First-principles data

formula	space group	method	result
Mg2VO3	P-3m1	r²SCAN+U	gain of a spin spiral over the lowest collinear order 9.7 meV per magnetic atom; period of the spin spiral 4 Å; angle from collinear of the spiral's nearest spins that turn 60 °; twist of the spin spiral 805 ° per nm
Pt3Ir3Zr2	P6_3/mmc, No. 194	r2SCAN	density 17.61 g/cm³; energy above competing phases 36 meV/atom; cohesive energy 7.15 eV/atom; states at Fermi level 0.56 per eV per atom